Calculated properties

free-standing (100) slab of tetragonal (P42/nmc) ZrO<sub>2</sub> with 8 cation layers, reference cell for hkl: 3.6 × 3.6 × 5.2 Å, adsorbate loading per face: 1 HCl per 37 Å² by r2SCAN+rVV10 (remark: not checked against measurements) -> absolute in-plane polar displacement of the cations with respect to the anions at mid-film 0.023 Å, out-of-plane polar displacement of cations relative to anions at the film centre (magnitude) 0.000 Å